Calculated properties

Calculations on orthorhombic intermetallic Au₂Cu (space group Pnma) with vdW-DF3-opt1 yield an electronic density of states near the Fermi level (within about 0.4 eV) of 0.304 states/eV per atom. Calculations on a zinc substitutional on copper in monoclinic Cu₂HgSnS₂Te₂ (space group C2) (1 of 8 replaced) with SevenNet-0 (machine-learned potential) yield a substitution energy E_sub of -0.66 eV.